First-principles data

Formula  Space group  Functional  Result
InGa2N3  Imm2, No. 44  TM  average volume per atom 12.7 Å^3/atom
MgYAuGa  F-43m, No. 216  hybrid DFT (HSE06)  longitudinal acoustic velocity (polycrystalline average) 3.843 km s⁻¹; shear sound speed (polycrystalline) 1.918 km s⁻¹; Debye temperature ΘD from the average sound velocity 234.2 K